DFT results

With PBEsol, we obtain for TiCuS₂ [#164] a ΔHf of -1.00 eV per atom.

Calculations on L1₂-ordered Pd₃Ag with r2SCAN (remark: doubtful: it includes the strain energy of another functional's geometry) yield a ΔHf of -0.03 eV per atom.

Calculations on Ga₃Ag₂ [#164] with PBE yield a ΔHf of 0.05 eV per atom.

With PET-OMAD-S (machine-learned potential), we obtain for ordered K₀.₇₅Li₁.₂₅S [#215] a ΔHf of -1.04 eV per atom.

Calculations on sudburyite (PdSb) [#194] with PBE yield a ΔHf of -0.42 eV per atom.

Calculations on Sn₂AgPd₂Au [#164] with PBEsol yield a ΔHf of -0.31 eV per atom.

With PBEsol, we obtain for CuPtRuNb [#99] a ΔHf of -0.29 eV per atom.

With PBEsol, we obtain for MoNbTa [#107] a ΔHf of -0.13 eV per atom.

With r2SCAN, we obtain for VNb₂CN₂ [#187] a ΔHf of -0.92 eV per atom.

Calculations on NbAlC₂ [#187] with PBE (remark: doubtful: it includes the strain energy of another functional's geometry) yield a ΔHf of 0.12 eV per atom.

Calculations on WTaSi [#156] with PBEsol yield a ΔHf of 0.18 eV per atom.

With r2SCAN, we obtain for CaSi2 [I41/amd] a ΔHf of -0.41 eV per atom. As measured, CaSi2 (C12, R-3m) has a formation enthalpy of -151 kJ/mol (298 K).

With PBEsol, we obtain for GaAlScN₃ [#156] a ΔHf of -1.17 eV per atom.

With PBE, we obtain for HfZr2CN2 [I4mm] (remark: doubtful: it includes the strain energy of another functional's geometry) a ΔHf of -1.65 eV per atom.

Calculations on Co₆TaTi [#187] with PBE yield a ΔHf of -0.19 eV per atom.

With r²SCAN+D3(BJ), we obtain for GaB3P4 [P-43m] a ΔHf of -0.26 eV per atom.

Calculations on ordered Zr₀.₅Ti₀.₅Ge [#166] with r2SCAN yield a ΔHf of -0.70 eV per atom.

Calculations on InBPSb [#160] with PBEsol yield a ΔHf of 0.12 eV per atom.

With SevenNet-0 (machine-learned potential), we obtain for WHfN₂ [#187] a ΔHf of -0.89 eV per atom.

Calculations on ordered Mg₀.₇₅Zn₀.₂₅Se [#215] with PET-OMAD-S (machine-learned potential) yield a ΔHf of -1.07 eV per atom.

Calculations on NaCl-type AgI with PBE yield a ΔHf of -0.28 eV per atom. When AgI (hexagonal, P63mc) is measured, the formation enthalpy is -62 kJ/mol (298 K).

With r2SCAN, we obtain for Ge₅C₃ [#215] a ΔHf of 0.58 eV per atom.

With r²SCAN+SOC, we obtain for Al₂Re [#194] (remark: doubtful: it includes the strain energy of another functional's geometry) a ΔHf of 0.26 eV per atom.

Calculations on ordered Mg₀.₂₅Zn₀.₇₅O [#221] with PBEsol yield a ΔHf of -1.72 eV per atom.

Calculations on InAgNi₂ [#225] with PBE (remark: doubtful: it includes the strain energy of another functional's geometry) yield a ΔHf of 0.04 eV per atom.

With AM05, we obtain for VTiCN [#156] (remark: doubtful: it includes the strain energy of another functional's geometry) a ΔHf of -0.76 eV per atom.

Calculations on Rb3AgCl4 [Pm-3m] with LDA yield a ΔHf of -1.59 eV per atom.

With PBE, we obtain for TaRhCo2 [P4/mmm] (remark: doubtful: it includes the strain energy of another functional's geometry) a ΔHf of -0.33 eV per atom.

With PBEsol, we obtain for LiKTe [#129] a ΔHf of -1.07 eV per atom.

With PBEsol, we obtain for AgCo₂Mo [#123] a ΔHf of 0.42 eV per atom.

Calculations on TiS₂ [#141] with r2SCAN yield a ΔHf of -1.35 eV per atom. Experimentally, TiS2 (α, P-3m1) has a formation enthalpy of -97.3 kcal/mol (298 K).

Calculations on ScInN2 [P4/nmm] with PBEsol yield a ΔHf of -0.96 eV per atom.